Within r²SCAN+rVV10, trigonal LaAl2Si2 in P-3m1, No. 164 ((0001)-plane biaxial strain: +2%) is found to have a density of states within about 0.2 eV of the Fermi level of 0.355 states/eV per atom, an energy relative to the unstrained cell of 6.598 meV/atom and a mean in-plane stress, positive in tension of 2.383 GPa. Within HSE06, trigonal VSnS2Se2 in P-3m1, No. 164 (at the lattice parameters of NbSnS2Se2) is found to have a largest spin moment on one atom of 1.394 μB. tetragonal Ba2ZrGeO6 in P4/mmm, No. 123 was studied in GW (G0W0 from PBEsol), where its theoretical band gap equals 3.54 eV. Within LDA, orthorhombic TaWCN in Pmm2, No. 25 is found to have a density of states within about 0.2 eV of the Fermi level of 0.090 states/eV per atom. trigonal YScAlN3 in P3m1, No. 156 was studied in LAK, where its elastic constant C13 equals 90.88 GPa, its elastic constant C33 equals 445.0 GPa, its elastic constant C44 equals 126.4 GPa, its Poisson's ratio (Hill average) equals 0.254, its longitudinal speed of sound in a polycrystal equals 8.694 km/s and its transverse speed of sound in a polycrystal equals 4.994 km/s. monoclinic YInGaAlAs4 in Pm, No. 6 was studied in HSE06, where its theoretical band gap equals 1.23 eV. tetragonal Ca3In2O6 in I4/mmm, No. 139 (pressurized to 6 GPa) was studied in r2SCAN, where its lattice constant a equals 4.005 Å, its lattice constant c equals 18.94 Å, its density equals 4.875 g/cm³, its mean distance to the nearest neighbour equals 2.092 Å and its mean distance from the In site to its 5 nearest neighbours equals 2.041 Å. Within MACE-MPA-0+D3(BJ) (machine-learned potential), triclinic AgAlSnTe3S in P1, No. 1 is found to have a volume of 30.0 Å³/atom. Within r²SCAN-L, cubic Mg4AgPt3Sb4 in P-43m, No. 215 is found to have a formation energy of -0.59 eV/atom. Within PBEsol, orthorhombic RbKCsTiOF5 in Imm2, No. 44 (remark: doubtful) is found to have an electron effective mass of 7.01 m_e. Within HSE06, hexagonal YTiB4 in P6/mmm, No. 191 is found to have a bulk modulus of 214 GPa. hexagonal HfZrNbN3 in P63mc, No. 186 was studied in PET-OMat-S (machine-learned potential), where its lowest optical phonon at the zone centre (negative if imaginary) equals 60.74 cm⁻¹. Within AM05, orthorhombic TiIr in Cmmm, No. 65 is found to have a theoretical band gap of 0.00 eV. Measurements on TiIr (phase not stated) find a band gap of 0 eV (a metal, no gap). trigonal MoAlN2 in P3m1, No. 156 was studied in OFR2, where its density of states within about 0.2 eV of the Fermi level equals 0.742 states/eV per atom and its mean Fermi velocity equals 2.332 10⁵ m/s. Within PBEsol, trigonal BaLuO6Br in P312, No. 149 (pressurized to 3 GPa) is found to have a lowest optical phonon at the zone centre (negative if imaginary) of -40.64 cm⁻¹. Within PBEsol+D3(BJ), CaC2N2Se2 in C2/c is found to have a theoretical smallest direct gap of 2.892 eV.